Task: estimate the r2SCAN meta-GGA result for L11 CuNi (R-3m, rhombohedral).
Answer: reflectance at a wavelength of 450 nm 59 %, reflectance at a wavelength of 550 nm 64 %, reflectance at a wavelength of 633 nm 66 % and reflectance at a wavelength of 650 nm 66 %